Computed values

DFT-r2SCAN predicts that rhombohedral As2BaO8Pb2 (space group R-3m) has a density of 7.16 g/cm³, an energy above competing phases of 24 meV/atom and a cohesive energy of 4.57 eV/atom.